First-principles data

Q: What does HSE06+D3 give for C2N4O4Te3 in C2/c (under uniaxial strain of +1.2% in the [010] direction)?
A: The maximum distance from O to its first-shell neighbors is 1.243 Å and the mean strain normal to the load axis is -0.189 %.

Q: What does r2SCAN meta-GGA give for sodium selenate in Cmcm (under uniaxial strain of -1.5% in the [010] direction)?
A: The maximum distance from O to its first-shell neighbors is 1.664 Å and the mean strain normal to the load axis is 0.290 %.

Task: estimate the HSE06 hybrid DFT result for Ba4Mg4AsP3O2 in Amm2 (biaxially strained by -3% in the (010) plane).
Answer: maximum distance from O to its first-shell neighbors 2.146 Å and perpendicular strain ε⊥ along the (010) normal 0.354 %

Task: estimate the HSE06+D3 result for CdSbO2F in P21/m (under uniaxial strain of -1% in the [010] direction).
Answer: maximum distance from O to its first-shell neighbors 2.115 Å and mean strain normal to the load axis 0.561 %

Task: estimate the HSE06 hybrid DFT result for InNbP2O8 in C2/m (at 6 GPa).
Answer: maximum distance from O to its first-shell neighbors 1.549 Å and relative change in volume ΔV/V0 -17.38 %

Task: estimate the r2SCAN meta-GGA result for cobalt vanadium oxide (CoVO4) in Cmmm (biaxially strained by +2% in the (100) plane).
Answer: maximum distance from O to its first-shell neighbors 1.937 Å and perpendicular strain ε⊥ along the (100) normal -0.738 %

Task: estimate the r2SCAN meta-GGA result for α-PbO2 in Pbcn (at 6 GPa).
Answer: maximum distance from O to its first-shell neighbors 2.230 Å and relative change in volume ΔV/V0 -4.780 %

Q: What does r2SCAN meta-GGA give for Ba3ZrTi2O9 in Pmm2 (+3% biaxial strain in the (010) plane)?
A: The maximum distance from O to its first-shell neighbors is 2.191 Å and the perpendicular strain ε⊥ along the (010) normal is -1.855 %.